Within PBEsol+D3(BJ), MgPb2Br5Cl in Cm is found to have a hole eff. mass (directional harmonic avg.) of 1.080 mₑ.
Within LDA, NbNaTe2 in #187 (remark: doubtful) is found to have a hole eff. mass (directional harmonic avg.) of 0.979 mₑ.
GaClBrI in #11 was studied in HLE16 (remark: doubtful), where its hole eff. mass (directional harmonic avg.) equals 6.163 mₑ.
Within PBEsol, ordered Ba0.25Sr0.5Ca0.25S in #10 is found to have a hole eff. mass (directional harmonic avg.) of 0.575 mₑ, a GH of 32.57 GPa, a VRH Young's modulus of 81.04 GPa, a largest normal-mode wavenumber at the simulation cell's Brillouin-zone center of 261.5 cm-1, an isotropic Poisson ratio (VRH) of 0.244 and a longitudinal wave speed cL in a polycrystal of 5.092 km/s.
Within r2SCAN, TiRb2BrCl5 in #107 (remark: doubtful) is found to have a hole eff. mass (directional harmonic avg.) of 1.263 mₑ.
Within r2SCAN, Li3PTeSe3 in #8 is found to have a hole eff. mass (directional harmonic avg.) of 1.103 mₑ.
Within r2SCAN+D3(BJ)-ATM, Cs2Rb2OIBr in I4mm (remark: doubtful) is found to have a hole eff. mass (directional harmonic avg.) of 1.458 mₑ.
Within r2SCAN, Ra3SrCa2Se3Te3 in Cm is found to have a hole eff. mass (directional harmonic avg.) of 0.494 mₑ, a largest normal-mode wavenumber at the simulation cell's Brillouin-zone center of 172.9 cm-1 and an energy of mixing ΔE_mix (reference states: RaSrSeTe and RaCaSeTe, both in space group R3m) of 3.742 meV atom⁻¹.
Within PBEsol, ZnLiH3 in #167 (remark: doubtful) is found to have a hole eff. mass (directional harmonic avg.) of 2.218 mₑ.
Within rMS-RPBEl, RhCdTlBr6 in #149 is found to have a hole eff. mass (directional harmonic avg.) of 4.273 mₑ.
InAgCa2Te4 in #121 was studied in r2SCAN (remark: doubtful), where its hole eff. mass (directional harmonic avg.) equals 1.895 mₑ.
VIn2AsO8 in #38 was studied in PBEsol (remark: doubtful), where its hole eff. mass (directional harmonic avg.) equals 2.021 mₑ.